dielectric-dependent r2SCAN hybrid on r2SCAN geometries run on SiC [P6₃mc], Si-site Nb at the C core of the vacancy-type Frank partial dislocation, 4H polytype, b = 1/4[0001], line direction ⟨11-20⟩, fault plane (0001), lowest-energy core found, one defect every 12.3 Å along the line (remark: the same calculation in r2SCAN missed its lab check in Si) finished: defect–dislocation interaction energy at EF = Eg/2 above the VBM, attraction counted as positive, charge 0 at the core and +1 in bulk = 2.20 eV
r2SCAN run on AlAs [F4̄3m], H_i at the 30° Al-core Shockley partial, Burgers vector 1/6⟨112⟩, line along ⟨110⟩, glide plane (111), core structure: glide set, with its core atoms paired along the line, one defect per 16.1 Å of line (remark: this method missed its lab check in Si; includes the potential of a charged line, which depends on the cell) finished: defect–dislocation interaction energy at EF = Eg/2 above the VBM, attraction counted as positive, charge +1 at the core and -1 in bulk = 2.08 eV, defect–dislocation binding energy for q = +1, positive for attraction = 2.27 eV
dielectric-dependent r2SCAN hybrid on r2SCAN geometries run on CdTe [F4̄3m], Na_i at the 30° Cd-core Shockley partial, Burgers vector 1/6⟨112⟩, line along ⟨110⟩, glide plane (111), core structure: glide set, unreconstructed, one defect per 18.5 Å of line (remark: the same calculation in r2SCAN missed its lab check in Si; only the best place tried, as it's hardly bound or is repelled; includes the potential of a charged line, which depends on the cell) finished: defect–dislocation binding energy for q = +1, positive for attraction = -0.10 eV
HSE06 on r2SCAN geometries run on GaAs [F-43m], Sn on Ga's site at the perfect screw dislocation, Burgers vector 1/2⟨110⟩, line along ⟨110⟩, core structure: glide set, reconstructed with a double period, one defect per 16.0 Å of line (remark: the same calculation in r2SCAN missed its lab check in Si) finished: defect–dislocation binding energy for q = +1, positive for attraction = 0.48 eV